Calculated properties

According to r²SCAN+rVV10, one S atom on free-standing pristine hexagonal bilayer SiO2 (remark: the atom probably desorbs more easily than it passes) has a zero-point correction to the barrier to pass through the sheet from where it lands of 0.02 eV.